Computed values

orthorhombic Co$_{4}$AgZn$_{5}$ [C222$_{1}$]
functional: GGA-PBEsol
mass per unit volume: 8.94 g/cm^3
energy above the convex hull of competing phases: 41 meV per atom
D(E$_{F}$): 0.46 per eV per atom